{"compound": "ZrAuGaAl", "space_group": "No. 47", "method": "r2SCAN", "Ga quadrupolar coupling magnitude [MHz]": 39.4, "highest zero-field quadrupole resonance frequency of the Ga nuclei [MHz]": 19.8, "V_zz at the Al nucleus [×10²¹ V/m²]": 2.68, "η_Q(Al)": 0.20, "Al quadrupolar coupling magnitude [MHz]": 9.49, "highest zero-field quadrupole resonance frequency of the Al nuclei [MHz]": 2.83}
{"compound": "BaMnUO6", "space_group": "P312", "method": "r2SCAN+U shifted to the HSE06 gap", "RI (long-wavelength limit)": 2.08, "optical dielectric constant": 4.31, "real part of the complex refractive index at 589 nm": 2.15, "long-wavelength Δn": 0.178, "589 nm birefringence": 0.208, "Abbe number (ν_d)": 19}